Calculated properties

Calculations on the initial uptake of MoCl5 after the inhibitor (dimethylamino)trimethylsilane (100 Pa; a full layer wherever it stays) on (100)-oriented Si substrate (2×1, every dimer atom bonded to one H) relative to an amorphous SiO₂ substrate (4.1 OH/nm²) (P_prec = 10 Pa) with transition-state theory on HSE06-D3(BJ)//r2SCAN+rVV10 (no better than guessing on published processes) (remark: r2SCAN+rVV10 missed its lab check on sticking probabilities; first steps on ideal surfaces, not a film's selectivity; one patch of a glass that a learned potential made; the slab has a lower form; this approach missed its lab check on selectivity) yield a log10 of the uptake rate on H-terminated Si normalized to that on SiO₂ at 250 °C of 13.7.